First-principles data

## BaMgSbBr (101) surface (P4/nmm)
DFT-r2SCAN results
E_surf: 0.39 J/m2

## RuTa3S8 (Imm2)
derived from the RPA on formation and cohesion (on r²SCAN's orbitals) results
RPA-calculated energy of formation per atom of sulfur: -1.47 eV

## ZrNb3Fe8 (102) surface (P-4m2)
DFT-r2SCAN results
E_surf: 2.62 J/m2

## Li6LaAs3 (P1)
DFT-r2SCAN results
net spin moment: 0.00 μB per atom

## Bi2B9S9 (P2/m)
DFT-HSE06 results
calculated minimum direct band gap: 0.17 eV

## wurtzite cadmium oxide
DFT-r2SCAN results
net spin moment: 0.00 μB per atom

## Cu3Co2Se4 (P-42m)
DFT-r2SCAN results
bulk modulus: 70 GPa

## Al2B5 (P-3m1)
DFT-r2SCAN results
E_form: -0.03 eV atom⁻¹

## Mn5SiO12 (C2/m)
r²SCAN+U results
mean atomic volume: 9.0 Å³/atom

## ScHfNSe2 (R-3m), no spin
r²SCAN+rVV10 results
mean atomic volume: 19.1 Å³/atom

## Ag4CoS3 (R-3)
r²SCAN+rVV10 results
net spin moment: 0.00 μB per atom

## ScTaO3 (C2), no spin
r²SCAN+U results
mean atomic volume: 11.5 Å³/atom